DFT results

bare ruthenium(0001), TiI4 adsorbed, simulation cell cross-section 1.01 nm² by r2SCAN+rVV10 → change in the cell's dipole moment on adsorption (positive if its positive end points outward) 0.07 e Å, change in work function on adsorption -0.17 eV, zero-point correction to the adsorption energy 0.01 eV, harmonic entropy of adsorption (250 °C, 1 bar) -196 J/(mol K)
clean Si<sub>0.5</sub>Ge<sub>0.5</sub>(100)-p(2×2) with buckled dimers, Si2H6 adsorbed, simulation cell cross-section 1.22 nm² by r2SCAN+rVV10 (remark: one random arrangement of the alloy) → change in the cell's dipole moment on adsorption (positive if its positive end points outward) 0.32 e Å, zero-point correction to the adsorption energy 0.02 eV, harmonic entropy of adsorption (250 °C, 1 bar) -145 J/(mol K)
amorphous SiO<sub>2</sub> surface with an OH density of 4.1 nm⁻², TiI4 adsorbed, simulation cell cross-section 1.45 nm² by r2SCAN+rVV10 (remark: one patch of a glass that a learned potential made; the slab has a lower form) → change in the cell's dipole moment on adsorption (positive if its positive end points outward) -0.41 e Å, zero-point correction to the adsorption energy 0.00 eV, harmonic entropy of adsorption (250 °C, 1 bar) -201 J/(mol K)
NH<sub>2</sub>/NH-terminated amorphous Si<sub>3</sub>N<sub>4</sub> (4.3 NH<sub>2</sub>/nm², 4.3 NH/nm²), tricarbonyl(trimethylenemethane)ruthenium adsorbed, simulation cell cross-section 1.16 nm² by r2SCAN+rVV10 (remark: one patch of a glass that a learned potential made; the slab has a lower form) → change in the cell's dipole moment on adsorption (positive if its positive end points outward) -0.26 e Å, zero-point correction to the adsorption energy 0.02 eV, harmonic entropy of adsorption (250 °C, 1 bar) -174 J/(mol K)
amorphous Al2O3 with 7.2 OH per nm², trimethoxy(phenyl)silane adsorbed, 2.22 nm² cell by r2SCAN+rVV10 (remark: one patch of a glass that a learned potential made; the slab has a lower form) → change in the cell's dipole moment on adsorption (positive if its positive end points outward) 0.55 e Å, zero-point correction to the adsorption energy 0.09 eV, harmonic entropy of adsorption (250 °C, 1 bar) -248 J/(mol K)
amorphous Ta<sub>2</sub>O<sub>5</sub> surface with an OH density of 4.7 nm⁻², Hf(NO3)4 adsorbed, simulation cell cross-section 1.27 nm² by r2SCAN+rVV10 (remark: one patch of a glass that a learned potential made; the slab has a lower form) → change in the cell's dipole moment on adsorption (positive if its positive end points outward) -0.77 e Å, zero-point correction to the adsorption energy 0.08 eV, harmonic entropy of adsorption (250 °C, 1 bar) -241 J/(mol K)
amorphous HfO<sub>2</sub> surface with an OH density of 6.7 nm⁻², phenylphosphonic acid adsorbed, simulation cell cross-section 1.19 nm² by r2SCAN+rVV10 (remark: one patch of a glass that a learned potential made) → change in the cell's dipole moment on adsorption (positive if its positive end points outward) -0.02 e Å, zero-point correction to the adsorption energy 0.04 eV, harmonic entropy of adsorption (250 °C, 1 bar) -231 J/(mol K)
O-terminated TiN(111) with 1 ML O on the sites of the next N layer and H on 1/3 of the O atoms, MoO2Cl2 adsorbed, simulation cell cross-section 0.93 nm² by r2SCAN+rVV10 (remark: crowded by its periodic images; the adsorbed molecule is an ion) → change in the cell's dipole moment on adsorption (positive if its positive end points outward) -1.01 e Å, change in work function on adsorption 1.97 eV, zero-point correction to the adsorption energy -0.07 eV, harmonic entropy of adsorption (250 °C, 1 bar) -181 J/(mol K)
model of the native oxide film on cobalt, wurtzite CoO(0001) with bridging OH at a surface density of 5.7 nm⁻², MoOF4 adsorbed, simulation cell cross-section 1.40 nm² by r2SCAN+rVV10 (remark: includes a rearrangement of the surface) → change in the cell's dipole moment on adsorption (positive if its positive end points outward) -1.02 e Å, zero-point correction to the adsorption energy 0.04 eV, harmonic entropy of adsorption (250 °C, 1 bar) -183 J/(mol K)
bare W(110), H2 adsorbed on a full inhibitor layer of butylphosphonic acid (bound by BuPO3H2 → PC4H10O3* + ½ H2; 5.4 per nm²), 1.48 nm² cell by r2SCAN+rVV10 → change in the cell's dipole moment on adsorption (positive if its positive end points outward) -0.05 e Å, change in work function on adsorption 0.05 eV, zero-point correction to the adsorption energy 0.15 eV, harmonic entropy of adsorption (250 °C, 1 bar) -124 J/(mol K)
amorphous TiO<sub>2</sub> surface with an OH density of 4.1 nm⁻², acetic acid adsorbed, simulation cell cross-section 1.46 nm² by r2SCAN+rVV10 (remark: one patch of a glass that a learned potential made) → change in the cell's dipole moment on adsorption (positive if its positive end points outward) 0.27 e Å, zero-point correction to the adsorption energy 0.06 eV, harmonic entropy of adsorption (250 °C, 1 bar) -188 J/(mol K)
bare copper(111), H2O adsorbed on a full inhibitor layer of ethanethiol (bound by EtSH → C2H5S* + ½ H2; 6.1 per nm²), simulation cell cross-section 1.48 nm² by r2SCAN+rVV10 → change in the cell's dipole moment on adsorption (positive if its positive end points outward) -0.32 e Å, change in work function on adsorption 0.39 eV, zero-point correction to the adsorption energy 0.04 eV, harmonic entropy of adsorption (250 °C, 1 bar) -89 J/(mol K)